low-density amorphous InGaZnO$_4$ (4.75 g/cm³), O atom (of those within 4 Å) whose 1s level changes most at interstitial H (charge -1); r2SCAN ΔSCF (remark: not checked against measurements; a learned potential made the glass; without the cell's charged background, about 0.2 eV higher per unit of positive charge; some sites aren't minima in HSE06; some sites include a lasting rearrangement of the glass; most sites probably have a lower form); core-level O 1s binding-energy shift (relative to its element's mean in the defect-free film, mean over the 3 sites where it's bonded to 2 In, 1 Ga and 1 Zn) -0.01 eV; core-level O 1s binding-energy shift (relative to its element's mean in the defect-free film, mean over the 4 sites where it's bonded to 2 In and 1 Zn) -0.77 eV; core-level O 1s binding-energy shift (relative to its element's mean in the defect-free film, mean over the 7 sites where it's bonded to 1 In, 1 Ga and 1 Zn) -0.69 eV
a-Ga$_2$O$_3$, O atom (of a hydroxyl; neighbours Ga at 1.97 Å (which has 5 O), Ga at 2.14 Å (5 O), Ga at 2.16 Å (4 O); H at 1.001 Å; 1.0 Å from the defect) at interstitial H (charge -1; as a hydroxyl; nearest metals Ga at 2.6 Å, Ga at 2.6 Å, Ga at 2.8 Å, Ga at 2.8 Å and Ga at 2.9 Å); HSE06 ΔSCF on r2SCAN geometries (remark: a learned potential made the glass; metals trap two of the electrons, and in HSE06 such forms are almost never as stable as charge +1; without the cell's charged background, about 0.2 eV higher per unit of positive charge); core-level O 1s binding-energy shift (relative to its element's mean in the defect-free film) 0.36 eV
(100)-oriented orthorhombic Hf$_{0.5}$Zr$_{0.5}$O$_2$ on amorphous SiO$_2$, O atom (bonded to 2 Si at 1.62 to 1.63 Å with an angle of 143°; 5.2 Å from the defect's centre; 4.5 Å into the amorphous SiO2 from the interface) at an O vacancy (charge 0; 4.6 Å into the amorphous SiO2 from the interface) in a stack; HSE06 ΔSCF (remark: atoms' shifts narrowly missed their lab check; one small model of the interface; the alloy is an ordered stand-in; includes this model's interface dipole); core-level O 1s binding-energy shift (relative to the mean line inside the orthorhombic Hf0.5Zr0.5O2 without the defect) 1.68 eV
SiO2 on Si3N4, O atom (bonded to 2 Si at 1.61 to 1.63 Å with an angle of 144°; 5.6 Å into the amorphous SiO2 from the interface) in a stack; r2SCAN ΔSCF on HSE06 geometries (remark: atoms' shifts narrowly missed their lab check; one small model of the interface); core-level O 1s binding-energy shift (relative to the mean line inside the amorphous SiO2) -0.02 eV
hydroxylated m-HfO$_2$(-111) with terminal and bridging OH coverages of 2.3 and 2.3 nm⁻², O atom (bonded to C, and to Hf of the surface) of intact adsorbed hexafluoroacetylacetone (enol), at a coverage of 0.76/nm²; r2SCAN ΔSCF on r2SCAN+rVV10 geometries (remark: not checked against measurements; at best metastable, as a reacted form is lower; a bond of the surface opens); core-level O 1s binding-energy shift (relative to O bonded to C in gaseous Hhfac) -2.09 eV; initial-state part of the O 1s shift (relative to O bonded to C in gaseous Hhfac) -0.82 eV; final-state (screening) part of the O 1s shift (relative to O bonded to C in gaseous Hhfac) -1.27 eV
amorphous In-Ga oxide (In:Ga = 1:1), O atom (neighbours Ga at 1.82 Å (which has 4 O), Ga at 1.90 Å (4 O), In at 2.25 Å (5 O), In at 2.56 Å (7 O); 2.57 Å from the defect) at an O vacancy (charge +2; the missing O was bonded to 2 In and 1 Ga; nearest metals Ga at 2.5 Å, In at 2.5 Å, In at 2.6 Å, Ga at 2.7 Å and In at 3.4 Å); LAK ΔSCF on r2SCAN geometries (remark: not checked against measurements; a learned potential made the glass; without the cell's charged background, about 0.2 eV higher per unit of positive charge); core-level O 1s binding-energy shift (relative to its element's mean in the defect-free film) 0.95 eV
amorphous mixed oxide of indium, gallium and zinc in the atomic proportions 1:3:6, O atom (of a hydroxyl; neighbours Zn at 1.94 Å (which has 3 O), Zn at 2.01 Å (4 O), Zn at 2.15 Å (4 O); H at 0.994 Å; 0.99 Å from the defect) at interstitial H (charge +1; as a hydroxyl; nearest metals Zn at 2.4 Å, Zn at 2.5 Å, Zn at 2.5 Å, Zn at 2.6 Å and Ga at 2.8 Å); HSE06 ΔSCF on r2SCAN geometries (remark: a learned potential made the glass; without the cell's charged background, about 0.2 eV higher per unit of positive charge); core-level O 1s binding-energy shift (relative to its element's mean in the defect-free film) 2.11 eV
non-crystalline SiO$_2$ carrying 4.1 OH per nm² of surface, O atom (in H2HfO2; bonded to H and Hf; one of 2 alike) of the adsorbed product of the step O-H* + O-Hf(OH)3* → (O)2Hf(OH)2* + H2O (earlier: HfCl4 binds at O-H and loses Cl as HCl, then H2O replaces the grafted group's Cl with OH, releasing HCl (three times)), at a coverage of 0.69/nm²; HSE06 ΔSCF on r2SCAN+rVV10 geometries (remark: not checked against measurements; one small patch, and a learned potential made the glass; the surface is metastable, as it has a lower form; the product may have lower forms); core-level O 1s binding-energy shift (relative to O bonded to 2 H in gaseous H2O) -1.96 eV
bare β-Si3N4(0001), O atom (in O2; bonded to O, and to N of the surface) of reacted O3 (split into O (on Si) and O2 (on N and Si)), coverage 0.67 per nm²; PBEsol ΔSCF on r2SCAN+rVV10 geometries (remark: not checked against measurements; the surface is metastable, as it has a lower form; other products may be lower; less sure, as electrons probably drifted into a level that the hole pulls down); core-level O 1s binding-energy shift (relative to O bonded to O in gaseous O3) -3.05 eV
SiO$_2$/Si(001) stack, O atom (bonded to 2 Si at 1.57 to 1.80 Å with an angle of 144°; 3.6 Å from the defect's centre; 3.1 Å into the amorphous SiO2 from the interface) at an O dangling bond (backed by one Si) (charge -1; 4.0 Å into the amorphous SiO2 from the interface) in a stack; HSE06 ΔSCF (remark: atoms' shifts narrowly missed their lab check; one small model of the interface); core-level O 1s binding-energy shift (relative to the same atom without the defect) -2.49 eV
SiO$_2$ on (11-20) 4H-SiC, O atom (bonded to 2 Si at 1.62 to 1.63 Å with an angle of 139°; 3.2 Å from the defect's centre; 3.5 Å into the amorphous SiO2 from the interface) at interstitial C (charge -1; spin moment 1 μB; 4.5 Å into the amorphous SiO2 from the interface) in a stack; PBEsol ΔSCF on HSE06 geometries (remark: atoms' shifts narrowly missed their lab check; one small model of the interface; the mean of any spin-split line); core-level O 1s binding-energy shift (relative to the mean line inside the amorphous SiO2 without the defect) -0.23 eV
a-HfO$_2$/a-In$_2$O$_3$ stack, O atom (bonded to 3 Hf at 1.95 to 2.63 Å; 1.7 Å into the amorphous HfO2 from the interface) in a stack; PBEsol ΔSCF on HSE06 geometries (remark: atoms' shifts narrowly missed their lab check; one small model of the interface; includes this model's interface dipole); core-level O 1s binding-energy shift (relative to the mean line inside the amorphous In2O3) -0.38 eV; initial-state part of the O 1s shift (relative to the mean line inside the amorphous In2O3) -0.76 eV; final-state (screening) part of the O 1s shift (relative to the mean line inside the amorphous In2O3) 0.38 eV
Ir(111)-(2×2)-O (θ = 1/4, fcc sites), O atom (bonded to C; O-C 1.20 Å) of intact adsorbed CoCp(CO)2, at a coverage of 0.98/nm²; RPBE ΔSCF on r2SCAN+rVV10 geometries (remark: not checked against measurements; partly dissociated, with a bond stretched by over 18%; at best metastable, as a reacted form is lower; a bond of the surface opens); core-level O 1s binding-energy shift (relative to O bonded to C in gaseous CoCp(CO)2, after adding the adsorbate-free surface's work function) -3.46 eV
SiO2 on Si0.75Ge0.25(110) strained to Si, O atom (bonded to 1 H at 1.00 Å and 2 Si at 1.74 Å; bonded to the added H; 2.6 Å into the amorphous SiO2 from the interface) at interstitial H (charge +1; 3.0 Å into the amorphous SiO2 from the interface) in a stack; r2SCAN ΔSCF on HSE06 geometries (remark: atoms' shifts narrowly missed their lab check; one small model of the interface); core-level O 1s binding-energy shift (relative to the mean line inside the amorphous SiO2 without the defect) 3.14 eV
pristine monoclinic ZrO$_2$(-111), O atom (bonded to H and C, and to Zr of the surface) of intact adsorbed HCOOH, at a coverage of 0.75/nm²; PBEsol ΔSCF on r2SCAN+rVV10 geometries (remark: not checked against measurements; at best metastable, as a reacted form is lower); core-level O 1s binding-energy shift (relative to O bonded to H and C in gaseous HCOOH) -2.24 eV
amorphous HfO2 on amorphous Al2O3, O atom (bonded to 1 Al at 1.76 Å and 3 Hf at 1.98 to 2.77 Å; 2.2 Å from the defect's centre; 0.3 Å into the amorphous HfO2 from the interface) at an O vacancy (charge 0; 0.5 Å into the amorphous Al2O3 from the interface) in a stack; r2SCAN ΔSCF on HSE06 geometries (remark: atoms' shifts narrowly missed their lab check; one small model of the interface); core-level O 1s binding-energy shift (relative to the same atom without the defect) -0.01 eV
amorphous gallium zinc oxide with an atomic Ga:Zn ratio of 1:5, O atom (neighbours Zn at 1.93 Å (which has 4 O), Zn at 1.94 Å (4 O), Zn at 1.96 Å (4 O), Zn at 2.06 Å (5 O); 3.55 Å from the defect) at an O vacancy (charge 0; the missing O was bonded to 4 Zn; nearest metals Zn at 1.5 Å, Zn at 1.6 Å, Zn at 2.3 Å, Zn at 2.4 Å and Zn at 3.6 Å); r2SCAN ΔSCF (remark: not checked against measurements; a learned potential made the glass); core-level O 1s binding-energy shift (relative to its element's mean in the defect-free film) -0.47 eV
a-In$_2$O$_3$, O atom (neighbours In at 2.09 Å (which has 6 O), In at 2.09 Å (5 O), In at 2.23 Å (5 O); 3.59 Å from the defect) at an O vacancy (charge +2; the missing O was bonded to 3 In; nearest metals In at 2.5 Å, In at 2.9 Å, In at 3.2 Å, In at 3.6 Å and In at 3.8 Å); LAK ΔSCF on r2SCAN geometries (remark: not checked against measurements; a learned potential made the glass; includes a lasting rearrangement of the glass; without the cell's charged background, about 0.2 eV higher per unit of positive charge); core-level O 1s binding-energy shift (relative to its element's mean in the defect-free film) -0.32 eV
amorphous mixed oxide of indium, gallium and zinc in the atomic proportions 2:1:1, O atom (neighbours Zn at 1.92 Å (which has 4 O), Zn at 2.08 Å (4 O), In at 2.14 Å (5 O), In at 2.15 Å (5 O); 3.33 Å from the defect) at an O vacancy (charge +2; the missing O was bonded to 3 In and 1 Zn; nearest metals Zn at 2.1 Å, In at 2.2 Å, In at 2.8 Å, In at 2.9 Å and Ga at 3.1 Å); LAK ΔSCF on r2SCAN geometries (remark: not checked against measurements; a learned potential made the glass; includes a lasting rearrangement of the glass; without the cell's charged background, about 0.2 eV higher per unit of positive charge); core-level O 1s binding-energy shift (relative to its element's mean in the defect-free film) 0.36 eV
SiO$_2$/GaN structure with polar interfaces, O atom (bonded to 1 Si at 1.56 Å and 1 Ga at 1.78 Å with an angle of 143°; 5.1 Å from the defect's centre; 1.7 Å into the amorphous SiO2 from the interface at the N face (000-1) of GaN) at interstitial H (charge -1; 3.7 Å into the amorphous SiO2 from the interface at the N face (000-1) of GaN) in a stack; HSE06 ΔSCF (remark: atoms' shifts narrowly missed their lab check; one small model of the interface); core-level O 1s binding-energy shift (relative to the same atom without the defect) -0.36 eV
amorphous mixed oxide of indium, gallium and zinc in the atomic proportions 1:1:2, O atom (neighbours Zn at 1.95 Å (which has 4 O), In at 2.18 Å (6 O), In at 2.20 Å (4 O), In at 2.23 Å (5 O); 2.85 Å from the defect) at an O vacancy holding two H (charge 0; as two H on metals; the missing O was bonded to 2 In and 2 Zn; nearest metals Zn at 1.8 Å, In at 2.2 Å, In at 2.4 Å, Zn at 3.0 Å and Ga at 3.4 Å); LAK ΔSCF on r2SCAN geometries (remark: not checked against measurements; a learned potential made the glass); core-level O 1s binding-energy shift (relative to its element's mean in the defect-free film) 0.34 eV
amorphous gallium zinc oxide with an atomic Ga:Zn ratio of 1:1, O atom (neighbours Ga at 1.93 Å (which has 4 O), Ga at 1.97 Å (5 O), Zn at 2.04 Å (5 O), Zn at 2.04 Å (4 O); 2.94 Å from the defect) at an O vacancy holding one H (charge +1; as H on metal; the missing O was bonded to 2 Ga and 2 Zn; nearest metals Zn at 1.8 Å, Zn at 2.0 Å, Ga at 2.5 Å, Zn at 3.0 Å and Ga at 3.0 Å); r2SCAN ΔSCF (remark: not checked against measurements; a learned potential made the glass; without the cell's charged background, about 0.2 eV higher per unit of positive charge); core-level O 1s binding-energy shift (relative to its element's mean in the defect-free film) 0.32 eV
bare Rh(111) surface, O atom (bonded to C and Al, and to Rh of the surface) of intact adsorbed AlMe2(OiPr), at a coverage of 1.01/nm²; PBEsol ΔSCF on r2SCAN+rVV10 geometries (remark: not checked against measurements; partly dissociated, with a bond stretched by over 18%; at best metastable, as a reacted form is lower); core-level O 1s binding-energy shift (relative to O bonded to C and Al in gaseous AlMe2(OiPr), after adding the adsorbate-free surface's work function) -0.51 eV
amorphous mixed oxide of indium, gallium and zinc in the atomic proportions 1:2:1, O atom (of a hydroxyl; neighbours Ga at 1.89 Å (which has 4 O), Ga at 2.19 Å (5 O); H at 0.999 Å; 1.0 Å from the defect) at an O vacancy holding two H (charge +2; as one H on metal and a hydroxyl; the missing O was bonded to 1 In, 2 Ga and 1 Zn; nearest metals Ga at 1.7 Å, Ga at 2.2 Å, In at 2.4 Å, Zn at 2.5 Å and Zn at 3.6 Å); r2SCAN ΔSCF (remark: a learned potential made the glass; without the cell's charged background, about 0.2 eV higher per unit of positive charge); core-level O 1s binding-energy shift (relative to its element's mean in the defect-free film) 0.86 eV